Relaxed structures from a DFT study of Ti substituting for Si at the coincidence interface of C54 TiSi2(001) with N-terminated TiN(111)

They can include metastable forms and reference structures, such as a clean host or a free molecule. Learned potentials proposed many of the starting structures, and made any amorphous part.

A periodic cell (N76Si79Ti98), relaxed in r2SCAN with the first 59 atoms held:
253
Lattice="11.873 4.1324 0 2.3153 12.3972 0 0.3063 0.0938 21.0042" pbc="T T T"
Ti 1.578 0.713 17.341
Ti 7.681 5.336 17.333
Ti 9.275 7.725 17.336
Ti 6.421 7.929 17.324
Ti 3.5 8.15 17.324
Ti 5.175 10.5 17.3
Ti 6.746 12.921 17.267
Ti 6.043 2.951 17.36
Ti 3.167 3.127 17.389
Ti 10.599 5.1 17.385
Ti 4.798 5.538 17.368
Ti 1.856 5.755 17.435
Ti 12.162 7.48 17.368
Ti 10.864 10.109 17.398
Ti 7.993 10.312 17.367
Ti 2.295 10.737 17.427
Ti 12.488 12.507 17.434
Ti 9.603 12.75 17.401
Ti 11.27 15.127 17.386
N 4.554 2.164 18.408
N 10.671 6.753 18.432
N 7.794 7.007 18.414
N 2.052 7.411 18.446
N 1.678 2.338 18.463
N 6.182 4.607 18.523
N 6.521 9.55 18.486
N 5.36 12.186 18.52
N 9.073 4.479 18.644
N 9.327 9.389 18.632
N 3.772 9.729 18.599
N 10.901 11.841 18.568
N 8.017 12.063 18.587
N 9.78 14.42 18.577
N 14.333 16.489 18.624
N 12.162 9.112 18.674
N 12.675 14.261 18.685
N 3.288 4.793 19.037
N 4.884 7.175 19.005
Ti 4.228 11.303 19.947
Si 6.691 12.444 19.869
Si 4.202 8.616 19.964
Ti 9.151 11.1 19.983
Si 9.044 5.598 20.117
Ti 6.818 7.095 20.14
Ti 11.35 15.359 20.13
Si 1.913 1.937 20.195
Ti 4.386 2.995 20.168
Si 6.701 4.378 20.225
Si 4.327 5.831 20.167
Ti 11.506 7.205 20.189
Si 9.211 8.439 20.199
Si 6.61 9.917 20.213
Si 9.079 14.273 20.209
Si 11.72 4.642 20.271
Ti 1.909 7.104 20.342
Si 11.635 9.757 20.302
Si 11.436 12.152 20.262
Si 13.279 13.705 20.264
Si 2.072 4.324 20.4
Ti 2.799 9.066 1.203
Si 7.562 11.827 1.228
Ti 5.246 13.254 1.177
Ti 9.984 4.946 1.29
Ti 5.234 4.991 1.305
Si 5.201 7.707 1.299
Ti 7.594 9.068 1.25
Si 9.98 10.444 1.339
Si 5.213 10.58 1.264
Si 2.765 11.776 1.273
Ti 9.947 13.205 1.275
Si 12.352 14.678 1.338
Si 5.281 2.246 1.406
Si 0.557 2.272 1.401
Si 7.555 3.548 1.373
Si 2.896 3.598 1.398
Si 2.932 6.334 1.362
Si 7.686 6.353 1.364
Si 9.944 7.649 1.382
Ti 12.401 9.098 1.452
Si 12.289 11.772 1.504
Ti 0.507 0.815 3.432
Si 2.902 2.209 3.432
Si 2.823 7.701 3.447
Si 7.614 7.672 3.447
Ti 5.239 9.116 3.379
Si 2.889 10.487 3.42
Si 7.649 10.492 3.367
Si 5.171 11.861 3.362
Si 5.194 3.568 3.502
Si 9.939 3.562 3.502
Ti 2.855 4.983 3.51
Ti 7.617 4.952 3.518
Si 10.028 6.347 3.483
Si 5.277 6.393 3.475
Si 12.305 7.684 3.52
Ti 9.999 9.077 3.478
Si 9.977 11.801 3.489
Ti 7.563 13.214 3.494
Ti 12.332 13.257 3.494
Si 9.982 14.626 3.497
Si 12.404 10.512 3.571
Si 6.474 8.415 5.494
Si 1.835 8.615 5.534
Si 4.07 9.796 5.511
Si 8.787 9.806 5.544
Ti 6.456 11.227 5.486
Si 4.084 12.567 5.486
Si 3.995 1.623 5.639
Ti 1.654 2.888 5.582
Si 1.583 5.516 5.643
Si 11.163 5.501 5.571
Si 6.343 5.593 5.633
Si 11.218 8.523 5.623
Si 8.853 12.571 5.616
Ti 6.407 2.902 5.712
Si 4.045 4.29 5.653
Si 8.857 4.277 5.652
Ti 8.843 7.009 5.668
Ti 4.038 7.073 5.674
Ti 11.204 11.128 5.736
Si 11.14 13.899 5.668
Ti 13.563 15.303 5.657
Si 11.098 6.931 7.473
Si 1.793 7.244 7.459
Si 6.37 9.762 7.495
Si 8.46 8.542 7.627
Ti 4.095 11.227 7.558
Si 2.474 1.654 7.699
Ti 6.373 7.056 7.7
Ti 8.776 11.079 7.724
Si 4.716 3.021 7.8
Si 1.662 4.031 7.844
Si 11.419 4.256 7.807
Si 3.762 5.66 7.785
Si 11.075 12.634 7.785
Si 8.86 13.788 7.83
Ti 11.187 15.297 7.837
Si 6.682 4.45 7.904
Si 8.806 5.56 7.853
Si 4.301 8.607 7.877
Si 13.511 14.034 7.907
Si 6.43 12.111 7.998
Si 11.475 10.287 8.33
Si 9.657 9.299 9.512
Si 8.077 7.015 9.556
Si 3.404 9.983 9.574
Ti 1.876 5.787 9.824
Si 5.731 8.222 9.847
Ti 3.202 3.087 9.898
Ti 12.053 7.59 9.926
Si 7.448 10.836 9.863
Ti 12.559 12.53 9.919
Ti 6.121 2.911 10.016
Ti 10.469 5.109 9.989
Ti 4.983 5.538 9.987
Ti 9.679 12.628 9.998
Ti 3.886 12.926 9.951
Si 11.337 15.136 10.291
N 6.551 9.553 10.781
N 1.666 2.381 11.028
N 3.341 4.829 11.01
N 4.59 2.22 11.104
N 11.91 4.167 11.136
N 10.681 6.741 11.132
N 4.995 7.237 11.119
N 2.004 7.412 11.085
N 12.328 9.133 11.139
N 8.111 11.907 11.12
N 9.091 4.276 11.235
N 6.222 4.568 11.17
N 7.845 6.972 11.249
N 9.404 9.378 11.231
N 11.031 11.816 11.181
N 5.191 12.196 11.225
N 12.544 14.181 11.218
N 9.845 14.38 11.156
N 3.598 9.782 11.267
Ti 3.092 1.492 12.28
Ti 1.86 4.072 12.309
Ti 3.355 6.499 12.262
Ti 10.823 8.402 12.335
Ti 2.093 9.031 12.341
Ti 12.345 10.787 12.305
Ti 8.205 13.651 12.327
Ti 7.529 3.677 12.418
Ti 4.659 3.908 12.389
Ti 12.115 5.837 12.367
Ti 9.238 6.028 12.364
Ti 6.331 6.215 12.392
Ti 7.929 8.644 12.362
Ti 4.982 8.857 12.404
Ti 9.553 11.026 12.386
Ti 6.556 11.326 12.354
Ti 3.718 11.48 12.367
Ti 12.844 15.823 12.448
Ti 11.095 13.418 12.492
N 1.571 0.758 13.625
N 6.051 2.923 13.62
N 3.174 3.143 13.623
N 10.594 5.102 13.633
N 7.704 5.309 13.643
N 4.78 5.547 13.609
N 1.914 5.749 13.592
N 12.197 7.506 13.606
N 9.298 7.707 13.61
N 6.407 7.925 13.596
N 3.509 8.125 13.598
N 10.904 10.086 13.641
N 8.004 10.313 13.583
N 5.128 10.527 13.604
N 12.506 12.469 13.646
N 9.607 12.704 13.641
N 6.74 12.934 13.606
N 2.262 10.714 13.66
N 11.271 15.102 13.685
Ti 4.558 2.22 14.842
Ti 7.767 6.978 14.845
Ti 4.913 7.183 14.84
Ti 8.149 11.957 14.841
Ti 5.234 12.187 14.832
Ti 1.677 2.438 14.875
Ti 11.929 4.149 14.919
Ti 9.074 4.366 14.89
Ti 6.176 4.586 14.917
Ti 3.304 4.825 14.887
Ti 10.671 6.762 14.877
Ti 2.032 7.398 14.912
Ti 12.289 9.16 14.879
Ti 9.402 9.383 14.86
Ti 6.52 9.581 14.858
Ti 3.637 9.815 14.864
Ti 11.022 11.764 14.932
Ti 12.649 14.149 14.929
Ti 9.759 14.376 14.898
N 3.057 1.487 16.077
N 7.572 3.645 16.127
N 4.663 3.877 16.124
N 1.798 4.099 16.134
N 12.069 5.82 16.113
N 9.184 6.043 16.12
N 6.271 6.249 16.115
N 3.401 6.465 16.145
N 10.789 8.454 16.112
N 7.894 8.65 16.082
N 5.022 8.841 16.073
N 9.5 11.052 16.148
N 6.64 11.247 16.051
N 3.769 11.457 16.127
N 8.251 13.665 16.084
N 2.137 9.07 16.15
N 12.399 10.825 16.166
N 11.128 13.444 16.159
N 12.772 15.816 16.158

A periodic cell (N76Si79Ti98), relaxed in r2SCAN with the first 59 atoms held:
253
Lattice="11.873 4.1324 0 2.3153 12.3972 0 0.3063 0.0938 21.0042" pbc="T T T"
Ti 1.578 0.713 17.341
Ti 7.681 5.336 17.333
Ti 9.275 7.725 17.336
Ti 6.421 7.929 17.324
Ti 3.5 8.15 17.324
Ti 5.175 10.5 17.3
Ti 6.746 12.921 17.267
Ti 6.043 2.951 17.36
Ti 3.167 3.127 17.389
Ti 10.599 5.1 17.385
Ti 4.798 5.538 17.368
Ti 1.856 5.755 17.435
Ti 12.162 7.48 17.368
Ti 10.864 10.109 17.398
Ti 7.993 10.312 17.367
Ti 2.295 10.737 17.427
Ti 12.488 12.507 17.434
Ti 9.603 12.75 17.401
Ti 11.27 15.127 17.386
N 4.554 2.164 18.408
N 10.671 6.753 18.432
N 7.794 7.007 18.414
N 2.052 7.411 18.446
N 1.678 2.338 18.463
N 6.182 4.607 18.523
N 6.521 9.55 18.486
N 5.36 12.186 18.52
N 9.073 4.479 18.644
N 9.327 9.389 18.632
N 3.772 9.729 18.599
N 10.901 11.841 18.568
N 8.017 12.063 18.587
N 9.78 14.42 18.577
N 14.333 16.489 18.624
N 12.162 9.112 18.674
N 12.675 14.261 18.685
N 3.288 4.793 19.037
N 4.884 7.175 19.005
Ti 4.228 11.303 19.947
Si 6.691 12.444 19.869
Si 4.202 8.616 19.964
Ti 9.151 11.1 19.983
Si 9.044 5.598 20.117
Ti 6.818 7.095 20.14
Ti 11.35 15.359 20.13
Si 1.913 1.937 20.195
Ti 4.386 2.995 20.168
Si 6.701 4.378 20.225
Si 4.327 5.831 20.167
Ti 11.506 7.205 20.189
Si 9.211 8.439 20.199
Si 6.61 9.917 20.213
Si 9.079 14.273 20.209
Si 11.72 4.642 20.271
Ti 1.909 7.104 20.342
Si 11.635 9.757 20.302
Si 11.436 12.152 20.262
Si 13.279 13.705 20.264
Si 2.072 4.324 20.4
Ti 2.788 9.057 1.2
Ti 7.585 9.05 1.24
Si 7.558 11.811 1.197
Ti 5.242 13.254 1.161
Ti 9.978 4.945 1.289
Ti 5.228 4.991 1.308
Si 5.19 7.705 1.305
Si 9.972 10.428 1.341
Si 5.197 10.563 1.255
Si 2.753 11.77 1.268
Ti 9.937 13.198 1.271
Si 12.338 14.672 1.338
Si 0.554 2.268 1.412
Si 5.273 2.262 1.393
Si 7.55 3.549 1.372
Si 2.886 3.596 1.398
Si 2.924 6.326 1.368
Si 7.683 6.355 1.375
Si 9.937 7.644 1.39
Ti 12.393 9.085 1.465
Si 12.281 11.759 1.506
Si 7.669 10.477 3.323
Si 5.13 11.874 3.324
Ti 0.475 0.8 3.435
Si 2.881 2.21 3.427
Si 2.804 7.699 3.447
Ti 5.226 9.118 3.393
Si 2.869 10.477 3.413
Ti 7.554 13.204 3.424
Si 5.169 3.561 3.507
Si 9.901 3.563 3.487
Ti 2.842 4.971 3.523
Ti 7.586 4.952 3.523
Si 9.999 6.346 3.499
Si 5.26 6.396 3.485
Si 7.588 7.673 3.47
Ti 10.002 9.064 3.499
Si 9.96 11.794 3.481
Ti 12.304 13.25 3.492
Si 9.946 14.623 3.494
Si 12.303 7.661 3.557
Si 12.39 10.501 3.583
Ti 6.413 11.173 5.363
Si 6.46 8.457 5.542
Si 1.811 8.608 5.53
Si 4.017 9.801 5.529
Si 4.066 12.544 5.502
Si 3.969 1.525 5.552
Si 8.812 4.268 5.646
Si 1.563 5.472 5.65
Si 11.128 5.486 5.57
Si 6.321 5.613 5.649
Si 8.766 9.797 5.553
Si 8.785 12.579 5.566
Ti 13.51 15.283 5.612
Ti 1.642 2.825 5.662
Ti 6.362 2.904 5.727
Si 4.027 4.303 5.685
Ti 8.816 7.026 5.705
Ti 4.024 7.099 5.673
Si 11.206 8.498 5.671
Ti 11.164 11.113 5.741
Si 11.099 13.892 5.665
Si 1.767 7.216 7.44
Si 11.076 6.884 7.507
Si 6.46 12.369 7.464
Si 6.389 9.921 7.566
Ti 4.051 11.238 7.646
Si 11.251 4.171 7.748
Ti 6.376 7.085 7.736
Ti 8.739 11.161 7.663
Si 4.62 3.107 7.824
Si 8.777 5.558 7.846
Si 3.807 5.789 7.803
Si 8.425 8.623 7.758
Si 11.042 12.623 7.776
Ti 11.099 15.283 7.837
Si 1.775 3.999 7.899
Si 6.631 4.482 7.907
Si 4.393 8.662 7.892
Si 8.745 13.765 7.864
Si 13.427 14.032 7.85
Si 2.323 1.478 8.034
Si 11.512 10.249 8.325
Si 9.583 9.616 9.54
Si 8.067 6.994 9.572
Si 3.24 9.755 9.571
Ti 1.899 5.8 9.84
Ti 10.465 5.138 9.95
Si 3.811 12.278 9.894
Ti 12.595 12.551 9.889
Ti 6.789 12.868 9.896
Ti 6.163 2.934 10.001
Ti 3.152 3.116 9.957
Ti 4.989 5.525 9.995
Ti 12.121 7.576 9.98
Si 5.791 8.222 9.956
Ti 9.699 12.631 9.986
Si 11.342 15.144 10.284
N 12.016 4.205 11.031
N 3.342 4.848 11.04
N 4.584 2.167 11.059
N 1.66 2.491 11.148
N 10.701 6.755 11.123
N 4.971 7.184 11.143
N 2.005 7.418 11.111
N 12.323 9.15 11.139
N 6.438 9.424 11.073
N 8.141 11.991 11.109
N 5.188 12.207 11.059
N 9.124 4.291 11.211
N 6.229 4.567 11.187
N 9.403 9.373 11.229
N 11.04 11.822 11.191
N 12.56 14.197 11.207
N 9.86 14.397 11.171
N 7.845 6.952 11.261
N 3.599 9.789 11.271
Ti 6.631 11.202 12.217
Ti 3.06 1.507 12.323
Ti 3.356 6.498 12.282
Ti 10.823 8.415 12.333
Ti 7.902 8.655 12.325
Ti 12.33 10.808 12.31
Ti 9.493 11.072 12.336
Ti 7.556 3.689 12.428
Ti 4.657 3.851 12.36
Ti 1.86 4.14 12.373
Ti 12.134 5.852 12.361
Ti 9.262 6.037 12.359
Ti 6.33 6.19 12.412
Ti 4.984 8.836 12.415
Ti 2.103 9.045 12.354
Ti 3.764 11.468 12.411
Ti 8.225 13.668 12.373
Ti 11.111 13.43 12.486
Ti 12.852 15.809 12.45
N 1.583 0.756 13.627
N 6.063 2.931 13.631
N 3.176 3.148 13.634
N 10.611 5.098 13.623
N 4.78 5.528 13.612
N 1.9 5.771 13.625
N 12.195 7.516 13.616
N 9.302 7.705 13.608
N 6.408 7.902 13.614
N 3.493 8.115 13.624
N 10.891 10.102 13.633
N 8.005 10.31 13.566
N 5.151 10.521 13.585
N 9.619 12.711 13.647
N 6.744 12.921 13.572
N 7.717 5.31 13.65
N 2.282 10.72 13.653
N 12.503 12.477 13.651
N 11.291 15.111 13.678
Ti 6.513 9.583 14.839
Ti 8.137 11.962 14.828
Ti 5.261 12.189 14.819
Ti 4.565 2.229 14.857
Ti 1.676 2.43 14.873
Ti 11.947 4.149 14.908
Ti 9.087 4.372 14.883
Ti 6.178 4.582 14.92
Ti 3.302 4.818 14.896
Ti 10.677 6.758 14.877
Ti 7.776 6.965 14.858
Ti 4.904 7.183 14.872
Ti 2.027 7.393 14.908
Ti 12.292 9.155 14.898
Ti 9.4 9.38 14.852
Ti 3.636 9.809 14.867
Ti 11.015 11.767 14.934
Ti 12.661 14.16 14.919
Ti 9.773 14.384 14.896
N 6.643 11.246 16.048
N 3.062 1.485 16.076
N 7.578 3.647 16.127
N 4.664 3.88 16.134
N 1.798 4.095 16.137
N 12.073 5.816 16.117
N 9.19 6.043 16.124
N 6.272 6.248 16.116
N 10.784 8.456 16.11
N 7.891 8.65 16.078
N 5.024 8.842 16.076
N 9.498 11.052 16.145
N 3.777 11.458 16.12
N 8.258 13.666 16.082
N 3.394 6.461 16.153
N 2.137 9.072 16.154
N 12.39 10.824 16.171
N 11.134 13.448 16.157
N 12.781 15.819 16.155

A periodic cell (N76Si79Ti98), relaxed in r2SCAN with the first 59 atoms held:
253
Lattice="11.873 4.1324 0 2.3153 12.3972 0 0.3063 0.0938 21.0042" pbc="T T T"
Ti 1.578 0.713 17.341
Ti 7.681 5.336 17.333
Ti 9.275 7.725 17.336
Ti 6.421 7.929 17.324
Ti 3.5 8.15 17.324
Ti 5.175 10.5 17.3
Ti 6.746 12.921 17.267
Ti 6.043 2.951 17.36
Ti 3.167 3.127 17.389
Ti 10.599 5.1 17.385
Ti 4.798 5.538 17.368
Ti 1.856 5.755 17.435
Ti 12.162 7.48 17.368
Ti 10.864 10.109 17.398
Ti 7.993 10.312 17.367
Ti 2.295 10.737 17.427
Ti 12.488 12.507 17.434
Ti 9.603 12.75 17.401
Ti 11.27 15.127 17.386
N 4.554 2.164 18.408
N 10.671 6.753 18.432
N 7.794 7.007 18.414
N 2.052 7.411 18.446
N 1.678 2.338 18.463
N 6.182 4.607 18.523
N 6.521 9.55 18.486
N 5.36 12.186 18.52
N 9.073 4.479 18.644
N 9.327 9.389 18.632
N 3.772 9.729 18.599
N 10.901 11.841 18.568
N 8.017 12.063 18.587
N 9.78 14.42 18.577
N 14.333 16.489 18.624
N 12.162 9.112 18.674
N 12.675 14.261 18.685
N 3.288 4.793 19.037
N 4.884 7.175 19.005
Ti 4.228 11.303 19.947
Si 6.691 12.444 19.869
Si 4.202 8.616 19.964
Ti 9.151 11.1 19.983
Si 9.044 5.598 20.117
Ti 6.818 7.095 20.14
Ti 11.35 15.359 20.13
Si 1.913 1.937 20.195
Ti 4.386 2.995 20.168
Si 6.701 4.378 20.225
Si 4.327 5.831 20.167
Ti 11.506 7.205 20.189
Si 9.211 8.439 20.199
Si 6.61 9.917 20.213
Si 9.079 14.273 20.209
Si 11.72 4.642 20.271
Ti 1.909 7.104 20.342
Si 11.635 9.757 20.302
Si 11.436 12.152 20.262
Si 13.279 13.705 20.264
Si 2.072 4.324 20.4
Ti 2.788 9.035 1.205
Ti 7.581 9.03 1.241
Si 7.556 11.793 1.196
Ti 5.237 13.233 1.165
Ti 9.977 4.922 1.287
Ti 5.223 4.971 1.306
Si 5.187 7.679 1.311
Si 9.971 10.411 1.341
Si 5.198 10.541 1.258
Si 2.755 11.754 1.268
Ti 9.936 13.171 1.259
Si 12.341 14.65 1.338
Si 0.555 2.247 1.415
Si 5.269 2.228 1.39
Si 7.548 3.526 1.363
Si 2.881 3.571 1.407
Si 2.918 6.3 1.377
Si 7.677 6.331 1.376
Si 9.936 7.619 1.387
Ti 12.39 9.061 1.466
Si 12.278 11.733 1.507
Si 7.685 10.455 3.321
Si 5.154 11.842 3.33
Ti 0.492 0.777 3.441
Si 2.897 2.16 3.44
Ti 5.236 9.091 3.397
Si 2.882 10.452 3.415
Ti 7.583 13.164 3.429
Si 5.199 3.545 3.481
Si 9.929 3.535 3.489
Ti 2.867 4.93 3.544
Ti 7.598 4.913 3.52
Si 10.011 6.313 3.491
Si 5.264 6.365 3.488
Si 7.593 7.643 3.471
Si 2.825 7.667 3.464
Ti 10.014 9.033 3.489
Si 9.969 11.765 3.486
Ti 12.329 13.215 3.492
Si 9.977 14.575 3.453
Si 12.319 7.638 3.563
Si 12.412 10.466 3.582
Ti 6.434 11.12 5.369
Si 6.464 8.412 5.547
Si 1.804 8.55 5.55
Si 4.019 9.763 5.535
Si 8.78 9.768 5.548
Si 4.103 12.511 5.489
Si 4.064 1.571 5.579
Ti 6.435 2.835 5.614
Si 8.83 4.219 5.643
Si 11.13 5.447 5.572
Si 6.323 5.54 5.644
Si 8.804 12.525 5.612
Si 11.09 13.853 5.643
Ti 13.526 15.241 5.614
Ti 1.658 2.771 5.668
Si 4.077 4.142 5.706
Si 1.567 5.411 5.658
Ti 4.029 7.041 5.696
Ti 8.814 6.958 5.682
Si 11.197 8.461 5.664
Ti 11.189 11.074 5.733
Si 1.884 7.12 7.442
Si 6.487 12.395 7.413
Si 11.01 6.826 7.516
Si 8.386 8.523 7.631
Si 6.371 9.877 7.567
Ti 4.063 11.25 7.646
Ti 6.333 7.016 7.712
Si 10.911 12.64 7.745
Si 11.218 4.126 7.75
Si 6.394 4.318 7.844
Si 8.593 5.446 7.84
Si 3.853 5.493 7.781
Ti 8.709 11.04 7.777
Ti 11.062 15.229 7.839
Si 1.705 3.979 7.889
Si 4.35 8.621 7.866
Si 8.579 13.793 7.854
Si 13.406 14.003 7.857
Si 2.379 1.508 8.034
Si 11.488 10.392 8.317
Si 9.867 8.99 9.421
Si 8.055 6.949 9.559
Si 3.26 9.776 9.555
Ti 6.68 12.957 9.81
Ti 10.436 5.133 9.93
Ti 1.863 5.808 9.853
Ti 12.061 7.615 9.937
Si 5.748 8.193 9.867
Si 3.797 12.3 9.89
Ti 12.55 12.551 9.889
Ti 6.153 2.951 10.011
Ti 3.115 3.162 9.959
Ti 4.994 5.558 10.011
Ti 9.703 12.71 9.978
Si 7.936 10.402 10.137
Si 11.335 15.15 10.28
N 6.553 9.49 10.864
N 4.563 2.203 11.036
N 11.999 4.223 11.02
N 3.33 4.883 11.046
N 1.666 2.52 11.137
N 10.68 6.747 11.127
N 4.985 7.238 11.143
N 1.998 7.439 11.095
N 12.301 9.181 11.134
N 9.255 9.458 11.054
N 8.078 11.934 11.091
N 5.156 12.244 11.073
N 9.111 4.294 11.213
N 6.219 4.583 11.188
N 11.021 11.843 11.181
N 12.552 14.21 11.201
N 9.837 14.417 11.17
N 7.833 6.967 11.262
N 3.613 9.809 11.254
Ti 3.051 1.532 12.315
Ti 12.125 5.883 12.338
Ti 9.25 6.034 12.345
Ti 3.351 6.524 12.274
Ti 10.802 8.434 12.326
Ti 2.101 9.062 12.338
Ti 12.327 10.833 12.304
Ti 6.553 11.295 12.347
Ti 8.209 13.657 12.335
Ti 7.537 3.691 12.429
Ti 4.647 3.877 12.361
Ti 1.845 4.161 12.368
Ti 6.328 6.209 12.416
Ti 7.893 8.617 12.406
Ti 4.989 8.87 12.403
Ti 9.545 11.082 12.375
Ti 3.737 11.495 12.411
Ti 12.846 15.823 12.449
Ti 11.107 13.443 12.488
N 1.568 0.78 13.622
N 6.048 2.929 13.62
N 3.162 3.167 13.63
N 10.603 5.112 13.615
N 4.773 5.539 13.609
N 1.9 5.791 13.618
N 12.174 7.539 13.594
N 9.299 7.714 13.607
N 6.398 7.921 13.613
N 3.506 8.142 13.606
N 10.882 10.11 13.624
N 7.999 10.325 13.575
N 5.13 10.538 13.605
N 12.505 12.492 13.646
N 9.606 12.725 13.641
N 6.729 12.944 13.589
N 7.708 5.314 13.65
N 2.272 10.73 13.652
N 11.284 15.12 13.677
Ti 7.774 6.978 14.846
Ti 8.132 11.967 14.827
Ti 5.24 12.201 14.832
Ti 4.553 2.231 14.851
Ti 1.663 2.446 14.871
Ti 11.937 4.164 14.909
Ti 9.079 4.375 14.886
Ti 6.173 4.588 14.927
Ti 3.299 4.831 14.9
Ti 10.663 6.771 14.864
Ti 4.914 7.197 14.851
Ti 2.026 7.406 14.911
Ti 12.274 9.179 14.881
Ti 9.387 9.395 14.864
Ti 6.511 9.592 14.852
Ti 3.64 9.83 14.857
Ti 11.011 11.774 14.926
Ti 12.659 14.166 14.915
Ti 9.767 14.387 14.895
N 3.052 1.495 16.075
N 7.574 3.648 16.126
N 4.66 3.882 16.131
N 1.789 4.105 16.131
N 12.064 5.826 16.113
N 9.186 6.047 16.123
N 6.27 6.252 16.115
N 3.399 6.471 16.146
N 10.781 8.461 16.109
N 7.888 8.653 16.081
N 5.019 8.847 16.076
N 9.496 11.059 16.146
N 6.638 11.254 16.051
N 3.769 11.463 16.126
N 8.254 13.671 16.081
N 2.138 9.079 16.15
N 12.392 10.833 16.168
N 11.134 13.451 16.155
N 12.777 15.823 16.155
